DFT (r2SCAN) predicts that ordered FeSe₁.₅S₀.₅ (Pm, monoclinic) (remark: signs depend on the cell's orientation) has a piezoelectric strain coefficient (d31) of 0.1 pC/N, a piezoelectric strain coefficient (d32) of -0.1 pC/N, a piezoelectric strain coefficient (d33) of -0.2 pC/N and a piezoelectric strain coefficient (d35) of -0.5 pC/N.
r²SCAN+rVV10 and r²SCAN predicts that La₃AlS₆ (Cmc2₁, orthorhombic) (remark: signs depend on the cell's orientation) has a piezoelectric strain coefficient (d15) of 3.8 pC/N, a piezoelectric strain coefficient (d24) of -1.4 pC/N, a piezoelectric strain coefficient (d31) of 0.1 pC/N, a piezoelectric strain coefficient (d32) of -1.8 pC/N and a piezoelectric strain coefficient (d33) of -0.1 pC/N.